Simulation summary

With DFT (r2SCAN), we obtain for rhombohedral In$_2$AgMgSc$_4$ (R$\bar{3}$m, no. 166) an EFG V$_{zz}$ (In) of 0.09 ×10²¹ V/m², an In-site field-gradient asymmetry parameter of 0.00, a magnitude of e²qQ/h at the In site of 1.71 MHz and an In NQR frequency ν$_{NQR}$ (highest line) of 0.284 MHz.

Calculations on the 99Ru Mössbauer spectrum of trigonal RuFeRaO$_6$ (P312, no. 149) with DFT (r2SCAN) yield a ruthenium isomer shift referenced to metallic ruthenium of 0.11 mm/s, a Mössbauer quadrupole coupling of ruthenium of 0.29 mm/s, an EFG V$_{zz}$ (Ru) of 3.75 ×10²¹ V/m² and a Ru-site field-gradient asymmetry parameter of 0.00.

With r2SCAN+rVV10, we obtain for rhombohedral In$_3$PbNa$_3$Br$_8$ (R$\bar{3}$m, no. 166) a nearest-neighbour Na–Br distance of 2.96 angstrom, a nearest-neighbour Pb–Br distance of 3.03 angstrom and a nearest-neighbour In–Br distance of 3.29 angstrom.

With r2SCAN+rVV10, we obtain for monoclinic VCe$_2$K$_2$S$_6$ (C2/m, no. 12) a mean Bader atomic volume of potassium of 21.8 Å^3, a mean Bader atomic volume of cerium of 18.5 Å^3, a mean Bader atomic volume of vanadium of 11.0 Å^3 and a mean Bader atomic volume of sulfur of 32.1 Å^3.

Calculations on monoclinic ZrMgY$_2$O$_6$ (P2$_1$/c, no. 14) with DFT (r2SCAN) yield an effective electron mass at 12° to the a* axis of 1.1 m₀, an electron effective mass m$_e$* along the b direction of 1.3 m₀ and an electron effective mass along a direction 12° from [001] of 2.3 m₀.

Calculations on hexagonal In$_3$Au$_3$AgPd$_2$ (P$\bar{6}$2m, no. 189) with DFT (r2SCAN) yield a real part of the relative permittivity at 633 nm of -12 and an absorptive part ε$_2$ of the complex permittivity for 633 nm light of 8.6.

With r2SCAN+rVV10, we obtain for monoclinic ScLiBr$_4$ (P2/m, no. 10) a nearest-neighbour Sc–Br distance of 2.60 angstrom and a nearest-neighbour Li–Br distance of 2.69 angstrom.

Calculations on triclinic PuCuF$_6$ (P$\bar{1}$, no. 2) with DFT (r2SCAN) yield a volume magnetization μ$_{0M}$ of 0.30 T.